First-principles data

At the rev-vdW-DF2 level, RuCl₄ on C₂H₅/Ru(0001) at a precoverage of 4.9 C₂H₅/nm² (supercell area of 1.02 nm²) (remark: this method missed its lab check on clean surfaces; the layer rearranges into a higher form than its reference, and a lower one may exist; the layer has a lower arrangement that the search missed; the search may have missed a lower arrangement of the layer) shows a binding energy to the surface (negative if bound) of -4.29 eV. According to LAK on r2SCAN+rVV10 geometries, hexagonal MoTe₂ (2H, P63/mmc) with 6.25% F occupancy of the Te site (1.6×10²¹ F atoms/cm³) (bulk, neutral dopants in a periodic supercell, pristine r2SCAN+rVV10 lattice constants, 3m site symmetry, SOC neglected) (remark: not checked against measurements; another form is close in energy, and other methods may prefer it) has a calculated E_g(doped) − E_g(undoped), taken between host-like band edges of 0.317 eV. At the HSE06 hybrid DFT level, a pair made of interstitial H and Si-site Mg in 4H-SiC (most stable geometry for each charge state) (remark: not checked against measurements) shows a charge-state -1 relaxation volume, Fermi level pinned to the valence band edge of 10.1 Å^3, a relaxation volume (charge state -1, electron reservoir at the CBM) of 9.7 Å^3, a slope of defect formation energy vs. (001) biaxial tensile strain, charge state -1, Fermi level at VBM of -258 meV/%, a strain derivative of the defect formation energy for uniaxial stress along [100] (tensile strain positive), charge state -1, E_F at the VBM, minimum over defect orientations of -111 meV/% and a strain coefficient of the formation energy (tension positive) for uniaxial loading along [100] with free lateral relaxation, most positive over orientations, charge -1, Fermi level at E_V of -97 meV/%. At the harmonic transition-state theory on RPBE//rev-vdW-DF2 level, the reaction MoO2(acac)2* → MoO(acac)2* + O* on Mo(110) precovered with 4.6 H per nm² (1.75 nm² cell, acac: acetylacetonate) (remark: an adsorbed state may be short-lived; may be too fast, as any rise to the separated fragments isn't counted) shows a lg(k_fwd/s⁻¹) at 200 °C of 10.2, a lg(k_fwd/s⁻¹) at 300 °C of 10.7 and a lg(k_fwd/s⁻¹) at 400 °C of 11.0. At the HSE06 hybrid DFT level, interstitial Pt in wurtzite ZnO (P63mc) (remark: a further charge may be stable; a lower state may be missing; this method missed its lab check) shows a maximum stable charge state of 4 e and a minimum stable charge q_min of 0.00 e. At the RPBE//rev-vdW-DF2 level, the surface reaction SiHBr* → SiBr* + H* over ZrSi₂(021), Si-terminated, axes c < a < b (remark: not checked against measurements) shows a surface reaction energy ΔE, each adsorbate in its own cell of -0.64 eV. At the r2SCAN meta-GGA level, He at a vacancy trap on the Ti sublattice of orthorhombic TiSi₂ (Cmcm) (helium with 10 Si in its first coordination shell) (remark: not checked against measurements) shows an interstitial He–vacancy binding energy without zero-point correction (positive = attractive) of 2.95 eV and an E_bind(He_i–vacancy) incl. ZPE (attraction positive) of 2.99 eV. According to rev-vdW-DF2 on r2SCAN+rVV10 geometries, the reaction Hf-O + HCl → Hf-Cl + H-O of one molecule with one Hf-O bond in amorphous phase of HfAl₂O₅ (on average for 3 bonds taken as representative) (remark: the same calculation in r2SCAN+rVV10 missed its lab check on reaction energies; a learned potential made the glass; the search is unsure in glasses with a metal; many such bonds gave no path; at some sites the attacked bond doesn't fully break) has a Δ_rE relative to the infinitely separated molecule and glass, negative if exoergic of 1.87 eV. According to harmonic transition-state theory on RPBE//rev-vdW-DF2, dissociation of adsorbed Rh(hfac)(CO)₂ into adsorbed Rh(CF₃C(O)CC(CF₃)O)(CO)₂ and adsorbed H on Rh(211) carrying 11.2 preadsorbed B atoms per nm² (1.78 nm² cell, hfac: hexafluoroacetylacetonate) (remark: the surface itself rearranges; may be too fast, as any rise to the separated fragments isn't counted) has a lg(k_fwd/s⁻¹) at 200 °C of -1.8, a lg(k_fwd/s⁻¹) at 300 °C of 0.8, a lg(k_fwd/s⁻¹) at 400 °C of 2.5 and a log10 of the probability of reaction per surface impingement from the gas at 300 °C of -13.8. At the r2SCAN+rVV10 level, the etch step (*Si)SiF3 + Br(g) → *Si• + SiBrF3(g) (Br• breaking the last Si-Si back bond; once the site has reacted with 2 F2) on (2×1) Si(100) with F on every dimer atom, one each (1.18 nm² supercell) (remark: not checked against measurements; its electronic state is in doubt; without the halogen atom's spin-orbit coupling) shows a final-state energy before desorption, relative to the separated reactants of -2.19 eV. According to LC-ωPBE-D3(BJ)/SMD//B3LYP-D4, the hydrolysis of the Si–F bond in Si(SiH₃)₃–F (a cluster model of halogen-etched silicon) in aqueous solution (associative mechanism, in pure water, 6 extra water molecules treated explicitly) (remark: this method missed its lab check) has a Gibbs free energy of the intermediate (adduct) relative to the separated reactants at 25 °C of 51.1 kJ mol⁻¹. According to HSE06-D3(BJ)//r2SCAN+rVV10, the reaction O-Zr(NMe2)3* + N2H4 → O-Zr(NMe2)2(NHNH2)* + HNMe2 (co-reactant's ligand exchange; following O-H* + Zr(NMe2)4 → O-Zr(NMe2)3* + HNMe2; the grafted Zr is bonded to one O and one OH of the surface) on low-cristobalite SiO₂(101) carrying 4.9 single (Q³) SiOH groups per 100 Å² (cell area 1.63 nm²) (remark: not checked against measurements; other bonds change too; the starting surface has a lower form) has an overall reaction energy ΔE (isolated reactants → isolated products) of -0.34 eV, a reaction energy ΔE from non-interacting reactants to adsorbed products, desorption not included of -0.94 eV and a desorption energy of the gas-phase product of 0.61 eV.